Calculated properties

the reaction CH3OH* → CH3O* + H* on Rh(211) precovered with 1.7 hfac per nm², 1.78 nm² cell, hfac: hexafluoroacetylacetonate | optB88-vdW//rev-vdW-DF2 (remark: not checked against measurements; the layer has a lower arrangement that the search missed; the search may have missed a lower arrangement of the layer) | ΔEr (each adsorbed species calculated separately): -0.10 eV
β-Si3N4(0001) (NH2: 6.0/nm², NH: 6.0/nm²), reaction N-SiHCl2* + H → N-SiCl2* + H2 (hydrogen abstraction by a radical; following N-H* + SiHCl3 → N-SiHCl2* + HCl; the grafted Si is bonded to one NH of the surface), cell area 1.50 nm² | HSE06-D3(BJ)//r2SCAN+rVV10 with a CCSD(T) cluster correction (remark: not checked against measurements; no saddle was found) | overall activation energy (maximum energy increase from any state to any later state, including desorption): 0.05 eV
parallel bilayer of GaS in AbbA AbbA stacking, under 2 GPa of vertical compressive stress, atomic planes lettered upward, capitals mark anions | rev-vdW-DF2 (remark: not checked against measurements) | energy/enthalpy difference from AbbA BccB stacking: 146.37 meV per unit cell | vdW gap d_vdW (atomic plane to atomic plane): 3.440 Å
clean wurtzite ZnO(10-10) surface, etch step CF3I(g) → CF3 (on 1 O) + I (on 2 Zn) (CF3I breaking its C-I bond), cell area 1.34 nm² | r2SCAN+rVV10 | change in outward dipole moment per cell from the initial surface to the adsorbed products: -0.17 e Å
HfO2 in Pca21, interstitial Cr, in the energetically most favorable arrangement on its migration route | GGA-PBEsol (remark: the supercell may bias an open shell's anisotropy; not checked against measurements) | lowest principal elastic dipole moment at charge 0 (positive sign: defect expands the lattice): 11.9 eV | middle principal value of the elastic dipole tensor Pij at q = 0 (positive = expands the crystal): 15.0 eV | maximum eigenvalue of the elastic dipole tensor Pij for q = 0 (positive = expansive): 16.8 eV
intermediate of the gas-phase protolysis Ir(hfac)(CO)2 + N2H4 → Ir(NH2NH)(CO)2 + Hhfac, singlet, whose only reacting bonds are the old H-N and the new Ir-N; Hhfac: hexafluoroacetylacetone (enol), hfac: hexafluoroacetylacetonate | PBE0-D3(BJ)//ωB97X-D3(BJ) (remark: not checked against measurements) | H_rel (298 K, separated reactants as zero): 10.6 kJ/mol
normal spinel Al2MgO4, interstitial Ru | G0W0@r2SCAN + r2SCAN relaxation energies (remark: a lower state may be missing; less sure for a partly filled d or f shell; an unsure finite-size correction; the host's gap may be too narrow; not converged with the cell's size; not checked against measurements) | charge-state transition level (+3/+2) referenced to the VBM: 3.40 eV
LaF3 (0001) surface, ligand transfer F* + Ga(NMe2)3 → NMe2* + GaF(NMe2)2, which hands NMe2 to a top La atom (originally bonded to 9 F), 1.33 nm² supercell | ωB97M-V//r2SCAN+rVV10 (remark: r2SCAN+rVV10 missed its lab check on barriers; a higher saddle may lie on the way; a lower path may exist) | barrier height measured from the adsorbed state: 1.75 eV | energy of the TS referenced to the separated reactants: -0.15 eV | reverse activation barrier relative to the adsorbed products: 0.11 eV | overall energy barrier, desorption included (largest energy rise from any state to any later state): 3.06 eV
the first transition state in the aqueous oxidation of the Si-Si bond of SiH2-SiH2 in the ring SiH2(SiH2)5 (a cluster model of amorphous silicon) by H2O2, 3 further explicit waters, etchant at 1 mol/L, multistep oxidation; at this point: Si-O forms and 2 H transfers | ωB97M-V/SMD//B3LYP-D4 | Si-Si WBO (bond to leaving group): 0.94 | intrinsic atomic orbital (IAO) charge on the Si center: 0.44 e | q_IAO(leaving Si): 0.16 e | Wiberg bond index of the forming Si–O bond: 0.29
surface reaction MoF6* + SiCl3* ⟶ MoF5* + SiCl3F* on the Si-terminated Mo5Si3(110) slab | harmonic transition-state theory on optB88-vdW//rev-vdW-DF2 (remark: the same calculation in rev-vdW-DF2 missed its lab check on barriers; further bonds break past the saddle) | log10 of the forward rate constant in site⁻¹ s⁻¹ at 200 °C and unit coverages: -3.1 | log10 of the forward rate constant in site⁻¹ s⁻¹ at 300 °C and unit coverages: -0.3 | log10 of the forward rate constant in site⁻¹ s⁻¹ at 400 °C and unit coverages: 1.7 | log10 of the reverse rate constant in s⁻¹ at 300 °C, per site at unit coverages: -5.6
Ni(CO)4 adsorbed on Al-terminated Ni2Al3(10-11) | optB88-vdW//rev-vdW-DF2 (remark: the same calculation in rev-vdW-DF2 missed its lab check) | binding energy to the surface (negative if bound): -2.34 eV | ΔE_form (ref. Ni(s), CH4(g), H2O(g), H2(g)): 5.43 eV
a single Au adatom on W(110) under 3% of biaxial compression | r2SCAN+rVV10 | shortest interatomic distance to W at the equilibrium adsorption site (lowest in energy): 2.66 Å | Δz from the clean surface's topmost atom, at the most stable binding site: 2.15 Å | Bader charge at the most stable site: -0.51 e | size of the adatom's Hirshfeld spin moment at its lowest-energy binding site: 0.00 Bohr magnetons
Si2H6* → SiH3SiH2* + H* step on CoSi2(111) with Si termination and 4.0 Cp per nm² preadsorbed, supercell area of 1.49 nm² | RPBE//rev-vdW-DF2 (remark: the layer has a lower arrangement that the search missed; the reactant is unbound in this method, so this means little) | barrier height from the adsorbed reactant to the transition state: 1.85 eV
SiH2I2 adsorbed on Si-terminated TaSi2(10-12) precovered with 3.9 N(CH3)2 per nm², 1.53 nm² cell | RPBE//rev-vdW-DF2 (remark: the same calculation in rev-vdW-DF2 missed its lab check on clean surfaces; an adsorbed state may be short-lived; it may split as it lands) | binding energy to the surface (negative if bound): 0.27 eV
reaction SiH* → H* + Si* on Si-terminated Mo3Si(110) precovered with 17.7 F per nm², supercell area of 1.35 nm² | rev-vdW-DF2 (remark: not checked against measurements; the surface itself rearranges; the layer rearranges into a higher form than its reference, and a lower one may exist; an adsorbed state may be short-lived) | ΔEr (each adsorbed species calculated separately): 0.99 eV
ZrN in Fm-3m, held under 4 GPa hydrostatic compression | r2SCAN meta-GGA | unit cell dimension a: 4.564 Å [observed: ZrN (fcc, Fm-3m) at ambient pressure: a = 4.578 Å]
amorphous ternary oxide containing gallium and zinc in a mole ratio of 1 to 1, Zn atom (neighbours O at 1.96, 2.01, 2.02 and 2.03 Å; nearest metal Zn at 2.80 Å; 1.61 Å from the defect) at an O vacancy (charge +2; the missing O was bonded to 2 Ga and 1 Zn; nearest metals Zn at 1.6 Å, Ga at 2.2 Å, Ga at 2.6 Å, Zn at 3.2 Å and Ga at 3.3 Å) | r2SCAN meta-GGA (remark: such values missed their lab check; a learned potential made the glass; includes a lasting rearrangement of the glass) | ⁶⁷Zn quadrupolar coupling constant C_Q: -16.4 MHz | quadrupolar asymmetry parameter ηQ: 0.55
one He atom on free-standing pristine monolayer 1H-MoSe2 | transition-state theory on rev-vdW-DF2 on r2SCAN+rVV10 geometries (remark: not checked against measurements; rough, by a factor of ten or more; no tunnelling) | log10 of the crossing frequency in s⁻¹ through a single pore from the gas at 1 bar, 25 °C: -71.0 | log10 of the crossing frequency in s⁻¹ through a single pore from the gas at 1 bar, 400 °C: -27.7
c-BAs, Ge on the B site, charge-state-specific ground-state geometry | HSE06 hybrid DFT (remark: a charge isn't stable at this strain; not checked against measurements) | Fermi level above EV at which the stable charge state changes between +1 and 0, for a hydrostatic volume change of -1.5%: 1.817 eV | Fermi level above EV at which the stable charge state changes between +1 and 0, for a hydrostatic volume change of +1.5%: 1.836 eV | ε(+1/0) − E_VBM at -2% biaxial (001) strain: 1.641 eV | ε(+1/0) − E_VBM at +2% biaxial (001) strain: 1.564 eV | ε(+1/0) − E_VBM under [110] uniaxial stress at -1% strain: 1.739 eV | ε(+1/0) − E_VBM under [110] uniaxial stress at +1% strain: 1.754 eV
tetragonal TiSrO3 in I4/mcm, Ir on the Ti site, charge +2, spin 3/2, about C1 symmetry, nucleus: O with 1 Ir at 1.91 Å, 1 Ti at 2.08 Å and 2 Sr at 2.68 to 2.77 Å, 1.91 Å from the atom with the most spin, mean of 2 alike | HSE06 hybrid DFT (remark: some of the distortion may be the host's own) | Np↑ − Np↓ in the atom's PAW sphere: 0.146 electrons
atomic Si adsorbed on Si-terminated MnP-type RhSi(011) (axes b < a < c) precovered with 12.6 Si per nm², supercell area of 1.58 nm² | rev-vdW-DF2 (remark: this method missed its lab check on clean surfaces; the surface itself rearranges; the search may have missed a lower arrangement of the layer) | formation energy w.r.t. SiH4(g) + H2(g): -0.13 eV | adsorption energy difference from the bare surface (positive if weaker): 0.44 eV
amorphous indium gallium zinc oxide with an atomic ratio of In:Ga:Zn = 3:1:2, Ga atom (bonded to 4 O; 3.27 Å from the defect) at two interstitial H from a split H2 (charge 0; as one H on metal and a hydroxyl; the metals nearest to either H are Zn at 1.6 Å, Zn at 1.9 Å, Ga at 2.3 Å, Zn at 2.5 Å and In at 2.7 Å) | r2SCAN meta-GGA (remark: such values missed their lab check; a learned potential made the glass; includes a lasting rearrangement of the glass) | ⁷¹Ga C_Q: 16.9 MHz | quadrupolar asymmetry parameter ηQ: 0.58
rhombohedral perovskite AlLaO3, Pb on the Al site | r2SCAN with HSE06 band edges (remark: spin-orbit coupling matters here, and is left out; r2SCAN misplaces the host's 4f levels; the host's gap may be too narrow; this method missed its lab check) | charge-state transition level (+1/-1) referenced to the VBM: 3.91 eV | charge-state transition level (+1/-1) under the CBM: 1.41 eV
gas-phase abstraction NbH3Cp2 + CH3 → NbH2Cp2 + CH4 | ωB97X-D3(BJ) | ΔSr(T = 298 K, P = 1 bar): 0.0 J/(mol K) | zero-point vibrational energy contribution to the heat of reaction: 13.8 kJ/mol
rutile SnO2 in P42/mnm, Al on the Sn site neighboring Zn on the Sn site, charge-state-specific ground-state geometry | DD-r2SCAN (remark: the pair may not be bound; not checked against measurements) | ΔV_rel (q = -3, EF = EV): -3.6 Å^3 | relaxation volume ΔV_rel of the -3 charge state, Fermi energy at the conduction band edge: -29.5 Å^3 | strain derivative of the defect formation energy, dE_f/dε, for biaxial tension in the (001) plane, q = -3, EF at the VBM: 10 meV/% | first derivative of the defect formation energy with respect to tensile strain, [100] uniaxial stress, q = -3, Fermi level pinned at the top of the valence band: 2 meV/%
substitutional In at the Ti site 1.1 Å below the Si/Ti-terminated Ti5Si3(0001) surface | rev-vdW-DF2 (remark: this method missed its lab check on pure metals) | reaction energy of In-for-Ti substitution by InH3 gas, with 3/2 H2(g) and solid Ti as by-products: -0.01 eV | segregation energy relative to the equivalent site 3.8 Å below the surface (negative if this site is favored): -0.47 eV
single silver adatom at a close-packed step of Pt(100) | RPBE (remark: the same calculation in r2SCAN+rVV10 missed its lab check on barriers) | Ed on the upper terrace (hop mechanism): 0.412 eV | migration barrier along the step bottom, by hopping: 0.264 eV | step-descent barrier by hopping, from the upper step edge: 0.447 eV | ESB for a descending hop (descent transition state relative to terrace transition state): 0.039 eV
luzonite-type AlGa3As4, Si on the As site, chemically ordered alloy, elemental reservoirs (Δμi = 0 for all species) | rev-vdW-DF2 with HSE06 band edges (remark: not checked against measurements) | defect formation energy E^f for a mid-gap Fermi level: 1.13 eV | q minimizing the formation energy E_f(q) at EF = Eg/2 above the VBM: -1 e
polar Pca2₁ phase of HfO2 with 3.12 cat.% La and 3.12 cat.% V, unstressed, one Hf30LaVO64 SQS, uniform polarization inversion, SA-type oxygen displacement across the cation planes, Pbcm structure on the path | HSE06 on r2SCAN+rVV10 geometries | calculated bandgap (at the transition state): 3.10 eV
amorphous indium gallium zinc oxide with an atomic ratio of In:Ga:Zn = 1:4:1, Ga atom (with a share of the trapped electrons; neighbours O at 1.96, 1.96 and 1.96 Å; nearest metal In at 2.67 Å; 1.53 Å from the defect) at an O vacancy with one H 2.0 Å away (charge -1; as H on metal; the missing O was bonded to 1 In and 2 Ga; the metals nearest to the vacant site are Ga at 1.5 Å, In at 1.6 Å, Ga at 2.3 Å, Ga at 3.3 Å and Zn at 3.6 Å) | HSE06 ΔSCF on r2SCAN geometries (remark: not checked against measurements; a learned potential made the glass; metals trap two of the electrons, and in HSE06 such forms are almost never as stable as charge +1; without the cell's charged background, about 0.2 eV higher per unit of positive charge) | core-electron binding energy shift ΔCEBE of Ga 2p from the Ga mean in the defect-free film: 0.20 eV
fluorinated (-111) surface of monoclinic ZrO2 with 18.0 fluorine atoms per square nanometer, recoil ejection of ZrF from the surface, ZrF pushed outward along the surface normal as a whole, 3 Zr-O and 4 Zr-F bonds to the substrate, Zr 1.80 Å under the highest atom, 1.33 nm² surface cell, 0 K | r2SCAN molecular dynamics (remark: not checked against measurements; it probably comes clear as an ion, and the cost of making it neutral is counted) | estimated outward translational kinetic energy of emitted ZrF3 far from the surface, given a recoil of 15.45 eV: 0.28 eV
bare Ge(100), with buckled dimers (p(2×2)), band of the skeletal bend at Ge bonded to three Ge and N (mixed with the motion of the slab's own bonds; torsion of CH3 bonded to N; one mode per cell) at the reacting site after the step SiMe3(NMe2) → SiMe3* + NMe2*, 1.3 nm² cell | GGA-PBEsol (remark: the product may have lower forms) | harmonic frequency: 285 cm-1